Simulation summary

DFT (r2SCAN) predicts that SrCu2GaSe4 (space group I-42m) has an interband ε2 (0.5 eV) of 15, an interband ε2 (0.75 eV) of 6.5, an interband ε2 (1 eV) of 1.4, an interband ε2 (1.25 eV) of 1.7, an interband ε2 (1.5 eV) of 1.8 and an interband ε2 (2 eV) of 3.1.

DFT (r2SCAN) gives Y6Mg23Co (space group Fm-3m) an energy of formation of -0.08 eV per atom.

r2SCAN+rVV10 predicts that C10H10N2O4 (space group P21/c) has an elastic constant (C46) of -0.9 GPa.

DFT (r2SCAN) gives Nb4ZnInC2 (space group P-6m2) a mean Bader charge (Nb) of 1.25 e, a mean Bader charge (Zn) of -0.66 e, a mean Bader charge (In) of -0.54 e and a mean Bader charge (C) of -1.89 e.